First-principles data

| Compound | System | Theory | Remark | Result |
|---|---|---|---|---|
| amorphous Ga2O3 | O atom (neighbours Ga at 1.86 Å (which has 4 O), Ga at 1.87 Å (5 O), Ga at 1.93 Å (5 O)), pristine structure from quench run 4, 1 eV line broadening, absolute energy scale set by the measured peak of ZnO | r2SCAN with a full core hole | not checked against measurements; a learned potential made the glass | peak cross-section of the O K-edge absorption (1st of 3 peaks) 1.62 Mb; peak cross-section of the O K-edge absorption (2nd of 3 peaks) 0.68 Mb; peak cross-section of the O K-edge absorption (3rd of 3 peaks) 0.79 Mb |
| a-InGaZnO (In:Ga:Zn = 3:1:2) | O atom (neighbours In at 2.03 Å (which has 5 O), In at 2.05 Å (6 O), In at 2.08 Å (6 O)), pristine structure from quench run 3, 1 eV line broadening, absolute energy scale set by the measured peak of ZnO | LAK with a full core hole on r2SCAN geometries | not checked against measurements; a learned potential made the glass | peak cross-section of the O K-edge absorption (1st of 3 peaks) 1.12 Mb; peak cross-section of the O K-edge absorption (2nd of 3 peaks) 0.65 Mb; peak cross-section of the O K-edge absorption (3rd of 3 peaks) 0.38 Mb |
| amorphous InGaZnO4 (cooled at 3 K/ps) | O atom (neighbours Ga at 1.80 Å (which has 4 O), Zn at 1.96 Å (4 O), In at 2.16 Å (5 O)), defect-free, quenched sample 1, 1 eV broadening, energy scale calibrated to ZnO's measured peak | LAK with a full core hole on r2SCAN geometries | not checked against measurements; a learned potential made the glass | peak cross-section of the O K-edge absorption (1st of 6 peaks) 0.83 Mb; peak cross-section of the O K-edge absorption (2nd of 6 peaks) 0.84 Mb; peak cross-section of the O K-edge absorption (3rd of 6 peaks) 0.82 Mb; peak cross-section of the O K-edge absorption (4th of 6 peaks) 0.43 Mb; peak cross-section of the O K-edge absorption (5th of 6 peaks) 0.44 Mb; peak cross-section of the O K-edge absorption (6th of 6 peaks) 0.45 Mb |
| amorphous InZnO_x (In/Zn = 1/1) | O atom (neighbours Zn at 1.93 Å (which has 4 O), In at 2.18 Å (5 O), In at 2.21 Å (6 O), In at 2.30 Å (5 O)), pristine structure from quench run 1, 1 eV line broadening, absolute energy scale set by the measured peak of ZnO | LAK with a full core hole on r2SCAN geometries | not checked against measurements; a learned potential made the glass | peak cross-section of the O K-edge absorption (1st of 4 peaks) 1.15 Mb; peak cross-section of the O K-edge absorption (2nd of 4 peaks) 0.84 Mb; peak cross-section of the O K-edge absorption (3rd of 4 peaks) 0.55 Mb; peak cross-section of the O K-edge absorption (4th of 4 peaks) 0.46 Mb |
| a-InGaZnO (In:Ga:Zn = 1:1:2) | O atom (of a hydroxyl; neighbours Zn at 1.93 Å (which has 4 O), Zn at 2.05 Å (5 O), Zn at 2.06 Å (4 O); H at 0.984 Å; 0.98 Å from the defect) at interstitial H (charge +1; as a hydroxyl; nearest metals Zn at 2.3 Å, Zn at 2.6 Å, Zn at 2.6 Å, In at 2.7 Å and In at 2.8 Å), broadened by 1 eV, energy scale aligned to the experimental peak of ZnO | r2SCAN with half a core hole | not checked against measurements; a learned potential made the glass | peak cross-section of the O K-edge absorption (1st of 2 peaks) 0.89 Mb; peak cross-section of the O K-edge absorption (2nd of 2 peaks) 1.34 Mb |
| a-InGaZnO (In:Ga:Zn = 5:1:3) | O atom (neighbours Zn at 1.98 Å (which has 4 O), Zn at 1.98 Å (4 O), Zn at 2.00 Å (4 O), In at 2.16 Å (6 O)), pristine structure from quench run 1, 1 eV line broadening, absolute energy scale set by the measured peak of ZnO | LAK with a full core hole on r2SCAN geometries | not checked against measurements; a learned potential made the glass | peak cross-section of the O K-edge absorption (1st of 2 peaks) 0.77 Mb; peak cross-section of the O K-edge absorption (2nd of 2 peaks) 0.98 Mb |
| a-InGaZnO (In:Ga:Zn = 1:3:6) | O atom (neighbours Zn at 1.88 Å (which has 4 O), Zn at 1.94 Å (3 O), In at 2.11 Å (5 O), Zn at 2.41 Å (5 O); 3.21 Å from the defect) at an O vacancy (charge 0; the missing O was bonded to 1 Ga and 3 Zn; nearest metals Zn at 1.5 Å, Zn at 1.6 Å, Zn at 1.9 Å, Ga at 2.6 Å and Zn at 3.1 Å), broadened by 1 eV, energy scale aligned to the experimental peak of ZnO | LAK with a full core hole on r2SCAN geometries | not checked against measurements; a learned potential made the glass; includes a lasting rearrangement of the glass | peak cross-section of the O K-edge absorption (1st of 4 peaks) 0.77 Mb; peak cross-section of the O K-edge absorption (2nd of 4 peaks) 0.85 Mb; peak cross-section of the O K-edge absorption (3rd of 4 peaks) 0.57 Mb; peak cross-section of the O K-edge absorption (4th of 4 peaks) 0.36 Mb |
| a-InGaZnO (In:Ga:Zn = 2:1:1) | O atom (neighbours Ga at 1.83 Å (which has 4 O), Zn at 1.94 Å (4 O), In at 2.10 Å (5 O); 3.05 Å from the defect) at an O vacancy (charge +2; the missing O was bonded to 1 In, 2 Ga and 1 Zn; nearest metals Ga at 2.1 Å, Ga at 2.2 Å, In at 2.7 Å, Ga at 3.0 Å and Zn at 3.1 Å), broadened by 1 eV, energy scale aligned to the experimental peak of ZnO | LAK with a full core hole on r2SCAN geometries | not checked against measurements; a learned potential made the glass; includes a lasting rearrangement of the glass | peak cross-section of the O K-edge absorption (1st of 4 peaks) 0.95 Mb; peak cross-section of the O K-edge absorption (2nd of 4 peaks) 0.77 Mb; peak cross-section of the O K-edge absorption (3rd of 4 peaks) 0.83 Mb; peak cross-section of the O K-edge absorption (4th of 4 peaks) 0.38 Mb |
| a-InGaZnO (In:Ga:Zn = 4:2:3) | O atom (neighbours Ga at 1.94 Å (which has 5 O), Ga at 2.00 Å (5 O), In at 2.18 Å (5 O), In at 2.22 Å (6 O)), pristine structure from quench run 1, 1 eV line broadening, absolute energy scale set by the measured peak of ZnO | LAK with a full core hole on r2SCAN geometries | not checked against measurements; a learned potential made the glass | peak cross-section of the O K-edge absorption (1st of 4 peaks) 0.83 Mb; peak cross-section of the O K-edge absorption (2nd of 4 peaks) 0.80 Mb; peak cross-section of the O K-edge absorption (3rd of 4 peaks) 0.83 Mb; peak cross-section of the O K-edge absorption (4th of 4 peaks) 0.33 Mb |
| amorphous InZnO_x (In/Zn = 1/3) | O atom (neighbours Zn at 2.05 Å (which has 4 O), Zn at 2.05 Å (4 O), Zn at 2.13 Å (3 O), In at 2.16 Å (5 O); 1.91 Å from the defect) at an O vacancy (charge 0; the missing O was bonded to 1 In and 3 Zn; nearest metals Zn at 1.4 Å, Zn at 1.8 Å, In at 2.0 Å, Zn at 2.5 Å and Zn at 3.1 Å), broadened by 1 eV, energy scale aligned to the experimental peak of ZnO | LAK with a full core hole on r2SCAN geometries | not checked against measurements; a learned potential made the glass; the structure isn't a minimum in HSE06 | peak cross-section of the O K-edge absorption (1st of 2 peaks) 0.98 Mb; peak cross-section of the O K-edge absorption (2nd of 2 peaks) 0.46 Mb |
| a-InGaZnO (In:Ga:Zn = 4:1:1) | mean spectrum of 8 random O atoms, pristine structure from quench run 2, 1 eV line broadening, absolute energy scale set by the measured peak of ZnO | r2SCAN with a full core hole | not checked against measurements; a learned potential made the glass | peak cross-section of the O K-edge absorption (1st of 2 peaks) 0.91 Mb; peak cross-section of the O K-edge absorption (2nd of 2 peaks) 0.82 Mb |
| a-InGaZnO (In:Ga:Zn = 2:1:2) | O atom (neighbours Zn at 1.91 Å (which has 4 O), Zn at 2.08 Å (4 O), In at 2.09 Å (5 O), In at 2.22 Å (5 O)), pristine structure from quench run 3, 1 eV line broadening, absolute energy scale set by the measured peak of ZnO | LAK with a full core hole on r2SCAN geometries | not checked against measurements; a learned potential made the glass | peak cross-section of the O K-edge absorption (1st of 3 peaks) 0.99 Mb; peak cross-section of the O K-edge absorption (2nd of 3 peaks) 0.82 Mb; peak cross-section of the O K-edge absorption (3rd of 3 peaks) 0.54 Mb |
| a-InGaZnO (In:Ga:Zn = 1:3:2) | O atom (of a hydroxyl; neighbours Ga at 1.85 Å (which has 4 O), Zn at 2.12 Å (5 O); H at 0.968 Å; 0.97 Å from the defect) at interstitial H (charge +1; as a hydroxyl; nearest metals Ga at 2.4 Å, Zn at 2.5 Å, Zn at 2.8 Å, Zn at 2.9 Å and Zn at 2.9 Å), broadened by 1 eV, energy scale aligned to the experimental peak of ZnO | r2SCAN with half a core hole | not checked against measurements; a learned potential made the glass | peak cross-section of the O K-edge absorption (1st of 3 peaks) 1.48 Mb; peak cross-section of the O K-edge absorption (2nd of 3 peaks) 0.90 Mb; peak cross-section of the O K-edge absorption (3rd of 3 peaks) 0.80 Mb |
| amorphous In-Ga-Zn oxide (In:Ga:Zn = 3:1:1) | O atom (of a hydroxyl; neighbours Ga at 1.94 Å (which has 4 O), Zn at 2.06 Å (4 O); H at 0.972 Å; 0.97 Å from the defect) at interstitial H (charge +1; as a hydroxyl; nearest metals Ga at 2.4 Å, Zn at 2.7 Å, Zn at 2.8 Å, Zn at 2.9 Å and Ga at 3.0 Å), 1 eV broadening, energy scale calibrated to ZnO's measured peak | r2SCAN with a full core hole | not checked against measurements; a learned potential made the glass | peak cross-section of the O K-edge absorption (1st of 3 peaks) 1.28 Mb; peak cross-section of the O K-edge absorption (2nd of 3 peaks) 1.35 Mb; peak cross-section of the O K-edge absorption (3rd of 3 peaks) 0.56 Mb |
| a-InGaZnO (In:Ga:Zn = 5:1:6) | O atom (neighbours Zn at 1.93 Å (which has 4 O), In at 2.03 Å (6 O), In at 2.25 Å (6 O)), pristine structure from quench run 4, 1 eV line broadening, absolute energy scale set by the measured peak of ZnO | r2SCAN with half a core hole | not checked against measurements; a learned potential made the glass | peak cross-section of the O K-edge absorption (1st of 2 peaks) 1.02 Mb; peak cross-section of the O K-edge absorption (2nd of 2 peaks) 0.94 Mb |
| a-InGaZnO (In:Ga:Zn = 10:1:1) | O atom (of a hydroxyl; neighbours In at 2.12 Å (which has 6 O), In at 2.27 Å (5 O), In at 2.31 Å (6 O); H at 1.002 Å; 1.0 Å from the defect) at interstitial H (charge +1; as a hydroxyl; nearest metals In at 2.7 Å, In at 2.7 Å, In at 2.8 Å, In at 2.8 Å and In at 2.9 Å), broadened by 1 eV, energy scale aligned to the experimental peak of ZnO | r2SCAN with a full core hole | not checked against measurements; a learned potential made the glass | peak cross-section of the O K-edge absorption (1st of 2 peaks) 0.86 Mb; peak cross-section of the O K-edge absorption (2nd of 2 peaks) 1.37 Mb |